Computed values

According to optB88-vdW, TaMo3As4 [P-6m2] has a density of states within about 0.2 eV of the Fermi energy of 0.423 states/eV per atom.
At the DFT (PBE) level, In5Ga3S8 [C2] (remark: doubtful: it includes the strain energy of another functional's geometry) shows an E_f of -0.45 eV atom⁻¹.